{"compound": "DyFePt4", "space_group": "P-6m2", "method": "PBEsol", "volume per atom [Å^3/atom]": 17.2}
{"compound": "Li2NiCuO4", "space_group": "P2/m", "method": "PBE+U", "N(E) within ~0.2 eV of EF [states/eV per atom]": 0.141}
{"compound": "Fe3Co2", "space_group": "Fmmm", "system": "+2% biaxial strain in the (100) plane", "method": "MACE-MPA-0 (machine-learned potential)", "volume per atom [Å^3/atom]": 11.8}
{"compound": "beta-SnSe", "method": "rVV10", "ΔHf [eV per atom]": -0.46, "lab value": "formation enthalpy = -94.5 kJ/mol (β, 298 K)"}
{"compound": "hexagonal InPd4", "space_group": "P-6m2", "method": "PBEsol", "volume per atom [Å^3/atom]": 15.8}
{"compound": "GaSe", "system": "two-dimensional crystal, -1.2% biaxial strain in its plane", "method": "PBEsol", "calculated smallest direct gap [eV]": 2.502}
{"compound": "rhombohedral NaKI2", "space_group": "R-3m", "system": "-1.5% biaxial strain in the (0001) plane", "method": "GW (G0W0 from PBE)", "calculated smallest direct gap [eV]": 5.932}
{"compound": "tetragonal Al4Ni3Co", "space_group": "P4/mmm", "system": "-1.5% biaxial strain in the (001) plane", "method": "EAM (force field)", "volume per atom [Å^3/atom]": 13.5}
{"compound": "β-SiC", "method": "PBE", "lattice constant a [Å]": 4.378, "D_calc [g/cm3]": 3.175, "mean nearest-neighbour distance [Å]": 1.896, "lab value": "a = 4.36 Å (β, cubic, 300 K), density = 3.21 g/cm³ (3C)"}
{"compound": "Pd2GeSi", "space_group": "Pmn21", "system": "+1.5% biaxial strain in the (001) plane", "method": "MACE-MPA-0 (machine-learned potential)", "volume per atom [Å^3/atom]": 15.7}
{"compound": "epsilon-FeSi", "method": "MACE-MPA-0 (machine-learned potential)", "volume per atom [Å^3/atom]": 10.7}
{"compound": "orthorhombic NiTiSi", "method": "PBE", "maximum distance from Si to its first-shell neighbors [Å]": 2.639}